crystal; symmetry; theory; result; experimental value
Mn6IrNiN2; P4/mmm; LDA; "elastic constant C33 674.7 GPa; elastic constant C44 141.6 GPa"; -
LiCl; P63mc, no. 186; PBEsol+U; "elastic constant C33 34.69 GPa; elastic constant C44 8.18 GPa"; -
NaBiSeTe; R3m, no. 160; PBEsol; "elastic constant C33 43.08 GPa; elastic constant C44 19.00 GPa; Poisson's ratio (Hill average) 0.261; longitudinal speed of sound in a polycrystal 3.048 km/s; transverse speed of sound in a polycrystal 1.734 km/s; elastic Debye temperature 186.5 K"; -
WMoSe4; P-6m2; rVV10; "elastic constant C33 55.50 GPa; elastic constant C44 14.11 GPa; Poisson's ratio (Hill average) 0.236"; -
wurtzite InP; -; PBEsol; "elastic constant C33 130.0 GPa; elastic constant C44 26.44 GPa; Poisson's ratio (Hill average) 0.293; Vickers hardness (empirical estimate) 4.819 GPa; longitudinal speed of sound in a polycrystal 4.785 km/s; transverse speed of sound in a polycrystal 2.587 km/s"; "InP (F-43m): longitudinal speed of sound 5.13 km/s, transverse speed of sound 3.1 km/s; InP (sphalerite, F-43m): Vickers hardness 4.35 GPa (50 g load); InP (zincblende, F-43m): Poisson's ratio 0.369 (300 K, stress and strain within {111} plane; derived from measured elastic constants, ultrasonic wave velocity)"
CdBeSSe; P3m1, no. 156; PBE+D3(BJ); "elastic constant C33 165.3 GPa; elastic constant C44 22.09 GPa; Poisson's ratio (Hill average) 0.324; longitudinal speed of sound in a polycrystal 4.515 km/s; transverse speed of sound in a polycrystal 2.304 km/s; elastic Debye temperature 280.9 K"; -
ordered GaSe0.5S0.5; P-3m1, no. 164; r2SCAN+rVV10; "elastic constant C33 35.69 GPa; elastic constant C44 9.69 GPa; Poisson's ratio (Hill average) 0.240"; -
BiSbSe2Te; R3m, no. 160; LDA; "elastic constant C33 60.34 GPa; elastic constant C44 39.02 GPa; Poisson's ratio (Hill average) 0.248"; -